DFT results

compound  space group  system  method  result
Ag3PoF  Pm-3m, no. 221  -  LAK  density of states within about 0.4 eV of the Fermi energy 0.128 states/eV per atom
trifluorophosphine (PF3)  Ama2, no. 40  P = 1.5 GPa  SCAN+rVV10  calculated E_gap 6.06 eV
Zr4PtZn  Cmmm, no. 65  -  r2SCAN+SOC  volume 20.2 A^3/atom
Cu2CdSiSTe2Se  Cm, no. 8  -  PET-OMat-S (machine-learned potential)  bulk modulus K 54 GPa